{"formula": "Si(100)-(2×1) with H-saturated dimers (1 H on each dimer Si)", "case": "one impact of a neutral 5 eV H atom, normal incidence, aimed 0.1 Å from the highest Si atom, on a line passing 0.58 Å from an H 1.4 Å above the top and 0.10 Å from an Si at the top, slab at 0 K, depths below the host's highest atom, negative above it", "xc": "r²SCAN molecular dynamics", "remark": "the total energy wasn't well conserved; one trajectory, not a mean", "potential energy change ΔV at 0.3 fs along the trajectory [eV]": -0.01, "potential energy change ΔV at 2.3 fs along the trajectory [eV]": -0.03, "potential energy change ΔV at 4.4 fs along the trajectory [eV]": -0.05, "potential energy change ΔV at 6.4 fs along the trajectory [eV]": -0.03, "potential energy change ΔV at 8.7 fs along the trajectory [eV]": 1.08, "potential energy change ΔV at 11.5 fs along the trajectory [eV]": 2.55}
{"formula": "sublimation Ce2(OtBu)8(s) → Ce2(OtBu)8(g)", "case": "molecular crystal in the P21/c structure, primitive cell of 2 formula units", "xc": "r²SCAN-D4//rev-vdW-DF2", "remark": "the same calculation in rev-vdW-DF2 missed its lab check on differences between like compounds", "sublimation energy at 0 K without ZPE [kJ mol⁻¹]": 143.0, "solid-to-gas enthalpy change at 298 K [kJ mol⁻¹]": 140.4, "van der Waals (D4) contribution to the static-lattice sublimation energy [kJ mol⁻¹]": 108.1}
{"formula": "amorphous Nb2O5", "case": "reaction Nb-O + NH3 → Nb-NH2 + H-O of one molecule with one Nb-O bond, at one 2.01 Å bond picked as typical, with the attacked Nb bonded to 5 O, and the leaving O to 3 Nb at angles of 105° and 124° to the bond", "xc": "PBE0-D3(BJ) on r²SCAN+rVV10 geometries", "remark": "a learned potential made the glass", "theoretical zone-centre energy gap of the cell prior to the molecule's arrival [eV]": 4.86, "theoretical Eg(Γ) of the cell in the reactant complex [eV]": 4.92, "theoretical Eg(Γ) at the transition state [eV]": 4.66, "theoretical band gap Eg of the simulation cell (Γ point, product) [eV]": 4.49}
{"formula": "zirconium diffusion along the Σ5 (210)[001] symmetric tilt grain boundary in fcc aluminum", "xc": "r2SCAN", "remark": "this method missed its lab check; may depend on the cell's width", "diffusion barrier of the Zr interstitial or interstitialcy along [1-20] [eV]": 1.64}
{"formula": "amorphous InGaZnO4 capped with amorphous Al2O3", "case": "In on Al's site (charge 0; 1.4 Å into the amorphous Al2O3 from the interface; nearest its centre are In at 0.0 Å, O at 2.0 Å and O at 2.0 Å) in a stack", "xc": "PBEsol on HSE06 geometries", "remark": "atoms' shifts narrowly missed their lab check; one small model of the interface; includes a wider rearrangement of the stack; atoms move off their sites", "defect-induced O 1s core-level binding energy shift (initial-state approximation, mean of 2 atoms at 2.0 Å from the defect centre) [eV]": 0.12, "initial-state O 1s binding energy shift due to the defect, for a single atom 2.1 Å from the defect centre [eV]": 0.01, "initial-state O 1s binding energy shift due to the defect, for a single atom 2.2 Å from the defect centre [eV]": 0.02, "defect-induced O 1s core-level binding energy shift (initial-state approximation, mean of 2 atoms at 2.6 Å from the defect centre) [eV]": 0.48, "initial-state O 1s binding energy shift due to the defect, for a single atom 2.8 Å from the defect centre [eV]": 0.48, "initial-state Al 2p binding energy shift due to the defect, for a single atom 3.0 Å from the defect centre [eV]": -0.03}
{"formula": "β-Ga2O3", "sg": "C2/m, #12", "case": "iron atom occupying a gallium lattice site paired with a zinc atom occupying a gallium lattice site, charge +1, spin 3/2, on the Ga site with 4 O at a mean 1.84 Å and the Ga site with 6 O at a mean 2.00 Å, about C1 symmetry, nucleus: Ga with 6 O at 1.91 to 2.11 Å, 3.09 Å from the atom with the most spin", "xc": "HSE06", "remark": "the ground state is unsure; the isotropic part lacks core polarization", "⁶⁹Ga A-tensor eigenvalue of least magnitude [MHz]": 7.23, "⁶⁹Ga principal hyperfine coupling constant (second largest in magnitude) [MHz]": 7.59, "gallium-69 hyperfine parameter along the principal axis of strongest coupling [MHz]": 10.6}
{"formula": "hydroxylated m-HfO2(-111) with 2.3 terminal and 2.3 bridging OH groups per nm²", "case": "band of the antisymmetric Hf-O stretch of O bonded to three Hf (mixed with the antisymmetric Hf-O stretch of O bonded to two Hf; skeletal bend at Hf bonded to seven O; one mode per cell) at the reacting site after the step O-H* + O-Hf(OH)3* → (O)2Hf(OH)2* + H2O (earlier: HfCl4 binds at O-H and loses Cl as HCl, then H2O replaces the grafted group's Cl with OH, releasing HCl (three times)), 1.3 nm² supercell", "xc": "rev-vdW-DF2", "remark": "the product may have lower forms", "average length of the stretching bonds [Å]": 1.978}
{"formula": "interstitial H at the (11-21) twin boundary in WC-type TaN", "case": "most stable site, one solute atom per 0.66 nm²", "xc": "r2SCAN", "smallest H-Ta spacing around the H solute [Å]": 1.77, "smallest H-N spacing around the H solute [Å]": 2.18, "Bader charge of the hydrogen solute [e]": -0.51, "hydrogen solute atomic volume from Voronoi analysis [Å^3]": 7.7}
{"formula": "the aqueous cleavage of the Si-N bond of Si(NH2)2(OH)-NHSiH3 (a cluster model of silicon nitride) by HF2⁻", "case": "4 further explicit waters, etchant at 1 mol/L, associative path", "xc": "ωB97M-V/C-PCM//B3LYP-D4", "remark": "this method missed its lab check; in ωB97M-V/SMD it lies below a neighboring minimum, so is no barrier from that side", "Gibbs energy ΔG of transition state 3 (hydrogen transfer step) with respect to infinitely separated reactants at 25 °C [kJ mol⁻¹]": 38.1, "Gibbs free energy change at 25 °C on going from the separated reactants to transition state 4 (breaking of the Si-N bond) [kJ mol⁻¹]": 12.0}
{"formula": "clean Ru(0001)", "case": "C atom (in CH3; bonded to 3 H, and to 3 Ru of the surface; one of 3 alike) of the adsorbed product of the step AlMe2* → AlMe* + Me* (earlier: AlMe3 monomer dissociates at its bond to Me), coverage 0.99 × 10¹⁴ cm⁻²", "xc": "r²SCAN+rVV10", "remark": "one Me had left the Al atom beforehand, which the equation doesn't show; the product may have lower forms", "smallest bonded C–H distance [Å]": 1.11, "maximum C–H bond length [Å]": 1.12, "length of the shortest bond from carbon to surface ruthenium [Å]": 2.29, "longest C–Ru bond length to the surface [Å]": 2.30, "z coordinate relative to the highest non-hydrogen atom of the slab without adsorbate [Å]": 1.7}
{"formula": "oxygen vacancy (V_O) in low-density amorphous InGaZnO4 (ρ = 5.24 g/cm³)", "case": "averaged over sites", "xc": "HSE06 (relaxed in HSE06) + transition-state theory with r²SCAN prefactors", "remark": "a learned potential made the glass; not checked against measurements", "log₁₀ Γv (Γv in s⁻¹), minimum-barrier vacancy hop, charge +2, T = 100 °C": 3.1}
{"formula": "GaAs", "sg": "F-43m, #216", "case": "interstitial lithium at the 90° Shockley partial with an gallium core, Burgers vector 1/6⟨112⟩, line along ⟨110⟩, glide plane (111), core structure: glide set, with the double-period reconstruction, one defect per 16.0 Å of line", "xc": "HSE06 on r²SCAN geometries", "remark": "the same calculation in r2SCAN missed its lab check in Si; includes the potential of a charged line, which depends on the cell", "dislocation binding energy of the defect with charge +1, positive if attractive [eV]": 0.59}
{"formula": "RuSi", "sg": "Pm-3m", "case": "dissolved Al, rich limits set by the pure elements or spontaneous vacancies, ignoring other compounds", "xc": "r2SCAN", "remark": "this method missed its lab check", "Q (V_Si mechanism, equilibrium, Ru-rich, from the most stable site) [eV]": 2.81, "Si-rich equilibrium activation enthalpy of diffusion via V_Si, with its most stable site as the zero of energy [eV]": 3.08}
{"formula": "transition state for diffusion of F into the Al-terminated θ-CuAl2(001) surface", "case": "between the most stable adsorbed and absorbed (≤ 2.15 Å deep) states of F, at 1.4 atoms/nm²", "xc": "rev-vdW-DF2", "Δz of F from the topmost clean-surface atoms (positive outward) [Å]": -0.54, "d_min(F–Al) [Å]": 1.94, "Bader charge on F [e]": -1.08}
{"formula": "ZnSe (F-43m) with Sb on 6.25% of the Se sites (1.4×10²¹ cm⁻³)", "case": "periodic array of neutral dopants, at the undoped r2SCAN lattice, no spin-orbit coupling", "xc": "LAK on r²SCAN geometries", "remark": "not checked against measurements; its carriers are neither clearly free nor bound", "total magnetization per dopant atom [Bohr magnetons]": 0.77, "site-projected magnetic moment of Sb [Bohr magnetons]": 0.24, "magnetization on the sites adjacent to Sb [Bohr magnetons]": 0.07}
{"formula": "α-quartz SiO2(0001) with 9.7 geminal silanols per nm²", "case": "band of the rock of CH3 bonded to Si (the highest in wavenumber of 3 such; 3 modes per cell) at the reacting site after the step O-H* + SiMe3(NMe2) → O-SiMe3* + HNMe2, 1.4 nm² cell", "xc": "PBEsol", "remark": "not checked against measurements; the product may have lower forms", "infrared intensity per cell for polarization perpendicular to the surface [km/mol]": 130}